Simulation summary

W3MoSe8 [Pmm2], +2% biaxial strain in the (010) plane by r2SCAN+rVV10 -> calculated band gap 0.86 eV
Sn2Ge3Si3 [Cm] by vdW-DF2 -> density of states within about 0.2 eV of the Fermi level 0.064 states/eV per atom
WReO₆ [P4/mmm, #123], at 2.5 GPa by PBE -> lattice constant a 3.800 Å, lattice constant c 7.604 Å, density 7.047 g/cm³, mean distance to the nearest neighbour 1.893 Å, shortest distance from W to its first shell of neighbours 1.900 Å, longest distance from W to its first shell of neighbours 1.921 Å
LuGa₂AlO₆ [Cm, #8] by MACE-MPA-0 (machine-learned potential) -> shear modulus (Hill average) 65.03 GPa, Young's modulus (Hill average) 169.1 GPa, Poisson's ratio (Hill average) 0.300, longitudinal speed of sound in a polycrystal 6.064 km/s, transverse speed of sound in a polycrystal 3.243 km/s, elastic Debye temperature 474.4 K
ordered Sn₀.₅Si₀.₅O₂ [Cc, #9] by MACE-MPA-0 (machine-learned potential) (remark: doubtful: it relaxed to a cell whose proportions differ from the given one's by over 8%) -> volume 18.5 Å³ per atom
TaPtS₄ [C2/m, #12], at 1 GPa by PBE+D3(BJ) -> lattice constant a 12.31 Å, lattice constant b 3.476 Å, lattice constant c 5.947 Å, density 7.503 g/cm³, mean distance to the nearest neighbour 2.422 Å, mean distance from the Ta site to its 6 nearest neighbours 2.457 Å
SnCdSeTe [R3m, #160] by rVV10 -> volume 28.8 Å³ per atom
Li₃PS₂Se₂ [P4̄2₁m, #113], Cmm2 order with 29% unlike pairs by PBE -> shear modulus (Hill average) 3.45 GPa, Young's modulus (Hill average) 9.87 GPa, highest zone-centre vibration of the computed cell 522.4 cm⁻¹, Poisson's ratio (Hill average) 0.429